A surface Hf atom (bonded to 6 O, and to O of the adsorbate; 1.8 Å below the adsorbate-free surface's top heavy atom) beside intact adsorbed EtCOOH on hydroxylated m-HfO<sub>2</sub>(-111) with terminal and bridging OH coverages of 2.3 and 2.3 nm⁻² (areal coverage of 0.76 per square nanometer) was studied in r2SCAN ΔSCF on r2SCAN+rVV10 geometries (remark: its lab check passed, but had no case like this; at best metastable, as a reacted form is lower; less sure for a transition metal in a compound), where its core-level Hf 4f7/2 binding-energy shift (relative to the substrate's own line) equals 0.20 eV, its initial-state part of the Hf 4f7/2 shift (relative to the substrate's own line) equals 0.13 eV and its final-state (screening) part of the Hf 4f7/2 shift (relative to the substrate's own line) equals 0.07 eV.
A Hf atom (in Cl3Hf; bonded to 3 Cl, and to 3 O of the surface) of the adsorbed product of the step O-H* + HfCl4 → O-HfCl3* + HCl on hydroxylated β-Ga2O3(010), with 5.8 terminal OH and 5.8 bridging OH per nm² (coverage 0.73 per nm²) was studied in HSE06 ΔSCF on r2SCAN+rVV10 geometries (remark: not checked against measurements; the product may have lower forms; less sure for a transition metal in a compound), where its core-level Hf 4f7/2 binding-energy shift (relative to Hf bonded to 4 Cl in gaseous HfCl4) equals -1.83 eV.